Calculated properties

- trigonal Ba2PbTe3 in P-3m1: PBEsol softest optical mode frequency at q = 0 (negative if unstable) 38.65 1/cm
- cubic Co4CuW in F-43m: EAM (force field) Voigt–Reuss–Hill shear modulus 71.42 GPa, aggregate Young's modulus Y (VRH) 189.1 GPa, elastic modulus C11 253.1 GPa, elastic modulus C12 142.4 GPa, elastic modulus C44 84.72 GPa, Poisson's ratio ν_H in the Hill approximation 0.324
- triclinic C8H8OSe2 in P-1, at 2 GPa: r2SCAN+rVV10 (remark: doubtful) CBM effective mass 3.78 m₀
- monoclinic AlCl6La in C2, on the lattice of YAlCl6: HSE06+D3 calculated VBM–CBM gap 5.9 eV
- orthorhombic Bi2O2S in Pnnm: PBEsol CBM effective mass 0.18 m₀
- tetragonal B3Cr5 in I4/mcm, at 6 GPa: optB88-vdW electronic density of states near the Fermi level (within about 0.4 eV) 0.782 states/eV per atom
- tetragonal AlGa6La in P4/mmm, +3% uniaxial strain along [110]: OFR2 electronic density of states near the Fermi level (within about 0.2 eV) 0.371 states/eV per atom
- C2H9N11O8 in C2/c, at 1.5 GPa: r2SCAN+D3(BJ) (remark: doubtful: two programs disagree under rVV10) CBM effective mass 5.35 m₀
- rhombohedral Pb7Se3Te4 in R-3m, -0.8% uniaxial strain along [0001]: PBEsol harmonic mean of the directional hole effective masses 0.103 m₀, elastic strain energy 0.275 meV/atom, tension-positive uniaxial stress -0.335 GPa
- hexagonal Ge2W in P6222: LDA electronic density of states near the Fermi level (within about 0.2 eV) 0.267 states/eV per atom
- Cs2YbBrCl3 in Cmcm: PBEsol cell volume per atom 35 Å³ per atom
- Cs2PuO2Cl4 in C2/m: r2SCAN magnetic moment per atom 0.2 μB per atom
- SrAuZn2Ga in I4mm: PET-OMat-S (machine-learned potential) (remark: without LO-TO splitting) highest-frequency Γ mode without LO–TO splitting 172 1/cm
- cubic Au3Cr in Pm-3m, +2% biaxial strain in the (001) plane: r2SCAN calculated VBM–CBM gap 0.0 eV
- trigonal HfS2SnTe2 in P-3m1: r2SCAN electronic density of states near the Fermi level (within about 0.2 eV) 0.168 states/eV per atom
- teepleite (BClH4Na2O4): evGW0@r2SCAN calculated minimum vertical band gap 8.448 eV